Calculations on the (100) facet of Ga2Ge2O7 [C2/m, No. 12] with r²SCAN (remark: perhaps lowered by a distortion) yield a surface energy of 0.8 J/m2.
With r²SCAN, we obtain for the (112) facet of Sc(SH)S [I4_1md, No. 109] a surface energy of 0.5 J/m2.
With r²SCAN, we obtain for the (011) surface of Ti3ZnO [Cmcm] a surface energy of 2.1 J/m2.
Calculations on the (01-12) facet of LaLuO3 [R-3, No. 148] with r²SCAN yield a surface energy of 1.0 J/m2.
With r²SCAN, we obtain for the (012) facet of ordered Ba0.125Sr0.875ZnO2 [Pm, No. 6] a surface energy of 0.9 J/m2.
Calculations on the (100) facet of HfTa2Co2CuInSn2 [Imm2, No. 44] (NSP calculation) with r²SCAN yield a surface energy of 2.2 J/m2.
With r²SCAN, we obtain for the (001) facet of Zr36Ni11PbN12 [Pmm2, No. 25] (NSP calculation) a surface energy of 2.1 J/m2.
Calculations on the (30-1) facet of NdTm3S6 [P2_1/m, No. 11] with r²SCAN yield a surface energy of 0.6 J/m2.
With r²SCAN, we obtain for the (001) surface of Cu2Ge2WSe4S4 [P-42m] a surface energy of 0.0 J/m2.
Calculations on the (010) surface of CuGeB6 [Cmce] with r²SCAN (remark: may be polar) yield a surface energy of 1.6 J/m2.
With r²SCAN, we obtain for the (011) facet of Zr6Sn2C [P2_1/c, No. 14] a surface energy of 1.4 J/m2.
With r²SCAN, we obtain for the (132) facet of Mg2V2O7 [C2/m, No. 12] a surface energy of 0.8 J/m2.
With r²SCAN, we obtain for the (100) facet of Se2S [C2, No. 5] a surface energy of 0.1 J/m2.
With r²SCAN, we obtain for the (001) facet of Ir5Sn7 [I4mm, No. 107] a surface energy of 1.1 J/m2.
Calculations on the (100) surface of Ag48HgS23 [Amm2] with r²SCAN yield a surface energy of 0.4 J/m2.
Calculations on the (10-13) facet of Mn2Co3Ga [P-3m1, No. 164] with r²SCAN yield a surface energy of 2.3 J/m2.
Calculations on the (100) facet of ScO [Fm-3m, No. 225] with PBEsol yield a surface energy of 1.1 J/m2.
With r²SCAN, we obtain for the (101) facet of LaYPd6 [P4/mmm, No. 123] a surface energy of 1.5 J/m2.
Calculations on the (111) facet of Cd14SnTe16 [P-42m, No. 111] with r2SCAN+rVV10 (remark: may be polar) yield a surface energy of 0.4 J/m2.
Calculations on the (11-21) facet of FeRuP [P-62m, No. 189] with r²SCAN yield a surface energy of 1.6 J/m2.
Calculations on the (100) facet of NaTbS2 [Fd-3m, No. 227] with r²SCAN yield a surface energy of 0.5 J/m2.
Calculations on the (100) surface of Gd3ZrO5N [Cmc21] with r²SCAN yield a surface energy of 1.1 J/m2.
With r2SCAN+rVV10, we obtain for the (0001) surface of BSCl [P-3m1] a surface energy of 0.1 J/m2.
With r²SCAN, we obtain for the (013) facet of TiCuGe [Pnma, No. 62] a surface energy of 1.7 J/m2.